r²SCAN+rVV10 run on O vacancy near the interface of HfO2/SiO2 on Si(001) (model 2), 0.5 Å into the amorphous SiO2 from interface 1, the upper (001) face of Si against SiO2, total charge 0, reaction: Si-Si + H2O → Si-OH + H-Si (remark: one path at one site in one model; the bonds that change differ from those named; not checked against measurements) finished: energy change from the isolated neutral site and gaseous H₂O to the initial state = -0.60 eV, relative energy of the transition state (zero: separated neutral site and H₂O gas molecule) = 1.84 eV, energy change from the isolated neutral site and gaseous H₂O to the final state = -0.55 eV
r²SCAN+rVV10 run on oxygen vacancy near the interface of germanium (001) with GeO₂, 5.1 Å into the amorphous GeO2 from interface 2, total charge 0, reaction: Ge-Ge + H2O → Ge-OH + H-Ge (remark: one path at one site in one model; may include a change elsewhere in the stack; not checked against measurements) finished: energy change from the isolated neutral site and gaseous H₂O to the initial state = -0.77 eV, energy change from the isolated neutral site and gaseous H₂O to the final state = -1.35 eV
DFT-r2SCAN run on a regular Si-O bond near the interface of SiO2 on the polar faces of Al0.25Ga0.75N, 1.6 Å into the amorphous SiO2 from interface 1, the metal face, (0001), of Al0.25Ga0.75N against SiO2, total charge 0, reaction: Si-O + H2O → Si-OH + H-O (remark: one path at one site in one model; may include a change elsewhere in the stack; not checked against measurements) finished: energy change from the isolated neutral site and gaseous H₂O to the initial state = -1.26 eV, relative energy of the transition state (zero: separated neutral site and H₂O gas molecule) = 0.57 eV, energy change from the isolated neutral site and gaseous H₂O to the final state = -2.48 eV